Formula  Symmetry  Case  Theory  Remark  Result
HBr-treated bixbyite Y$_{2}$O$_{3}$(111) (bare before treatment, 9.3 HBr/nm² adsorbed)  -  1.94 nm² surface cell  r2SCAN+rVV10  a rebuilt layer, which a real surface needn't reach  average Bader charge, before surface modification, on surface O atoms that receive 1 added H -1.45 e; mean atoms-in-molecules (AIM) Bader charge after the modification for surface O having 1 added H in its coordination shell -1.37 e; starting mean length of the surviving O–Y back bonds at surface O to which 1 added H will be bonded 2.229 angstrom; average backbond length to Y after the modification for surface O bound to 1 of the added H (intact backbonds only) 2.383 angstrom
copper  #225  randomly distributed F_Cu substitutional defects, c = 2.9/100 per lattice site  DFT (PBEsol)  many defects may have changed form on relaxing  mass per unit volume 9.09 g/cm3; volume change relative to the perfect crystal with the same number of lattice sites (uncertainty at least 0.5 percentage points) 0.5 %
the reaction TiI4* → TiI3* + I* on Si-terminated C54-TiSi2(111) precovered with 17.6 H per nm²  -  1.36 nm² cell  optB88-vdW//rev-vdW-DF2  the same calculation in rev-vdW-DF2 missed its lab check on clean surfaces' barriers; the layer has a lower arrangement that the search missed; the saddle has no imaginary mode on a rigid slab; the surface itself rearranges; the layer rearranges into a lower form than its reference; the search may have missed a lower arrangement of the layer; may include a further rebuilding of the surface; it binds differently on the clean surface; the clean surface's value is doubtful  change in apparent activation energy relative to the clean surface, both measured from the gas phase 1.49 eV
magnesium monoxide  #225  scandium-for-magnesium substitution complexed with a boron-for-magnesium substitution, lowest formation energy configuration for each q  hybrid DFT (HSE06)  the supercell may bias an open shell's anisotropy; not checked against measurements  ε(+2/+1) − E$_{VBM}$ at ΔV/V = -1.5% (hydrostatic) 5.311 eV; ε(+2/+1) − E$_{VBM}$ at ΔV/V = +1.5% (hydrostatic) 5.380 eV; ε(+2/+1) − E$_{VBM}$ at -2% (001) biaxial strain, lowest-energy orientation 5.235 eV; ε(+2/+1) − E$_{VBM}$ at +2% (001) biaxial strain, lowest-energy orientation 5.381 eV; CTL (+2/+1) from the valence band edge at -1% strain, [110] uniaxial loading, most favourable orientation 5.290 eV; CTL (+2/+1) from the valence band edge at +1% strain, [110] uniaxial loading, most favourable orientation 5.304 eV
amorphous In-Ga oxide (In:Ga = 1:2)  -  O atom (bonded to 3 Ga; 3.84 Å from the defect) at interstitial H (charge -1; as a hydroxyl; nearest metals Ga at 2.5 Å, Ga at 2.6 Å, In at 2.6 Å, Ga at 2.8 Å and In at 2.8 Å)  LAK on r2SCAN geometries  such values missed their lab check; a learned potential made the glass; metals trap two of the electrons, and in HSE06 such forms are almost never as stable as charge +1; includes a lasting rearrangement of the glass  nuclear quadrupole coupling constant C_Q of ¹⁷O 4.51 MHz
bare monoclinic-phase HfO$_{2}$ (-111) substrate  -  C atom (in CH3Cl2Si; bonded to 3 H and Si) of reacted SiMeCl3 (split into CH3Cl2Si (on Hf and O) and Cl (on Hf)), at a coverage of 0.76/nm²  HSE06 ΔSCF on r2SCAN+rVV10 geometries  its lab check passed, but had no case like this; other products may be lower  C 1s core-level binding energy (CLBE, from the surface's pre-adsorption vacuum level, aligned to one measured peak) 290.20 eV
non-crystalline Ga-Zn oxide of metal composition Ga:Zn = 5:1  -  Ga atom (bonded to 4 O; 4.00 Å from the defect) at an O vacancy (charge 0; the missing O was bonded to 2 Ga and 1 Zn; nearest metals Ga at 1.3 Å, Zn at 1.8 Å, Ga at 2.4 Å, Ga at 2.9 Å and Zn at 3.5 Å)  DFT (r2SCAN)  such values missed their lab check; a learned potential made the glass  ⁷¹Ga quadrupole coupling constant (C_Q) 23.1 MHz; quadrupole asymmetry parameter η 0.29
MgZnO$_{2}$ (space group 26, Pmc2₁) with an Mo concentration of 6.6×10²⁰ cm⁻³ on Zn sites (3.12% of them)  -  ordered alloy, periodic array of neutral dopants, at the undoped r2SCAN lattice, site symmetry 1  DFT (r2SCAN)  not checked against measurements; another form is close in energy, and other methods may prefer it  SOC correction to E$_{F}$ − E$_{C}$ in a rigid-band model of the pristine host at equal electron density 0.000 eV
gas-phase dissociative electron attachment e⁻ + RhCp(CO)(thf) → Rh(CO)(thf)⁻ + Cp  -  thf: tetrahydrofuran  PBE0-D3(BJ)//ωB97X-D3(BJ)  not checked against measurements  thermochemical threshold at 0 K 2.02 eV
Ru_i in a-SiCN:H ([H] = 39 at.%)  -  charge state 0, averaged over cells  DD-PBE0 on r2SCAN geometries  not checked against measurements; the glass is a bond-switching model; a lower path may be missing  ΔE‡ for 10 Å migration from the lowest-energy site 2.73 eV
AlCl3* dissociation into AlCl2* and Cl* on Al-terminated Al3Ta(110) with 7.2 preadsorbed Br atoms per nm²  -  1.4 nm² surface supercell  r2SCAN+rVV10//rev-vdW-DF2  the same calculation in rev-vdW-DF2 missed its lab check on clean surfaces' barriers; the surface itself rearranges; the layer has a lower arrangement that the search missed; may include a further rebuilding of the surface  forward activation barrier from the adsorbed reactant 0.90 eV
non-crystalline In-Ga oxide of metal composition In:Ga = 2:1  -  O atom (bonded to 3 In and 1 Ga; 2.60 Å from the defect) at interstitial H (charge +1; as a hydroxyl; nearest metals In at 2.6 Å, In at 2.6 Å, In at 2.8 Å, Ga at 2.8 Å and Ga at 3.0 Å)  DFT (r2SCAN)  such values missed their lab check; a learned potential made the glass  nuclear quadrupole coupling constant C_Q of ¹⁷O -2.16 MHz; quadrupole asymmetry parameter η 0.46